Computed values

At the PET-OMat-S (machine-learned potential) level, tetragonal Ni4 S1 (P-421c) shows a volume of 11.2 Å^3/atom.
At the MVS level, a (100) slab of tetragonal Cs1 K1 S1 (P4/nmm) (10.1 Å film) shows a calculated min. direct gap of 2.722 eV.
At the LDA (VWN) level, cubic Ru2 Sc1 Zr1 (Fm-3m) (remark: doubtful: the average over energy may be far from the value at the Fermi level itself, and can even change the other way) shows an electronic density of states near the Fermi level (within about 0.4 eV) of 0.529 states/eV per atom.
According to HISS, a (11-20) slab of rhombohedral Ba1 Sr1 Te2 (R3m) (4.7 Å film) has a CBM depth below vacuum of 2.15 eV.
According to SOGGA, the (001) surface of Mg8Ga (I4/mmm) (8.8 Å film) has a work function φ of 3.65 eV.
According to DFT-HSE06, Li3PSO3 (Cm) has a calculated band gap of 5.74 eV.
At the HSE06+D3(BJ) level, a neutral O vacancy (site 4 of 8) in Mg3Sn5O8 (Pm) (32-atom cell) shows a calculated largest energy gap near the Fermi level of 0.939 eV and a calculated highest occupied to lowest unoccupied eigenvalue gap of 0.939 eV.
According to PET-MAD-S 1.6 (machine-learned potential), CdZn4Se4Te (R3m) has a shear modulus (VRH average) of 24.21 GPa, a Hill-averaged Young's modulus of 63.14 GPa, a C11 of 88.67 GPa, a C12 of 34.83 GPa, a C13 of 32.63 GPa and a C33 of 106.3 GPa.
According to r²SCAN+SOC, rhombohedral C5 Mo1 Ti2 V2 (R3m) has an electronic density of states near the Fermi level (within about 0.4 eV) of 0.437 states/eV per atom.
According to PBEsol+SOC, a (001) film of Y2O3 (about 13 Å thick) has a calculated min. direct gap of 2.614 eV.
According to N12-SX, cubic Au3 Se4 Ta1 (P-43m) has a calculated largest energy gap near the Fermi level of 1.127 eV and a calculated highest occupied to lowest unoccupied eigenvalue gap of 1.127 eV.
At the vdW-DF-cx level, a (001) slab of orthorhombic Ba2 Pb1 (Pnma) (21.2 Å film) (remark: doubtful: it includes the strain energy of another functional's geometry) shows an E_surf of 0.77 J/m2.